Simulation summary

potassium lanthanum titanium oxide (KLaTi$_2$O$_6$) (Amm2, no. 38) was studied in r²SCAN+rVV10, where its electron band mass equals 1.00 m₀. wolframite-type WMgO$_4$ (-3% biaxial strain in the (010) plane) was studied in DFT (PBEsol), where its electron band mass equals 1.70 m₀. ordered Zr$_{0.25}$Ti$_{0.75}$O$_2$ (C222, no. 21) (+1.2% shear strain between [100] and [010]) was studied in GFN1-xTB (tight binding) (remark: doubtful: the cells may differ in a second way, such as a distortion that only some of them made, so their differences needn't come from the stated change), where its electron band mass equals 1.53 m₀. Within DFT (PBEsol), lead bismuth selenide (Pb$_7$Bi$_4$Se$_{13}$) (C2/m, no. 12) (+1% uniaxial strain along [100]) is found to have an electron band mass of 0.14 m₀.